DFT results

Formula & Space group & System & Theory & Volume [Å³/atom] \\
\hline
Mg2LiSc3In2 & P-4m2 & - & PBE & 21.9 \\
Cd2ZnF6 & Immm & at 6 GPa & LDA & 11.3 \\
ZrSnO4 & Pmn21 & - & PBEsol & 12.5 \\
TaMo7N8 & P3m1 & - & PBE & 10.2 \\
Ba2HfZrO6 & P4/mmm & - & PBE & 15.1 \\
CdHgZnSe3 & P3m1 & - & PBEsol+D3(BJ) & 25.6 \\
K2CdF2Cl2 & P4/mmm & - & LDA & 22.5 \\
Na5LiSe6 & P-62m & +1.6% uniaxial strain along [001] & PBEsol & 24.6 \\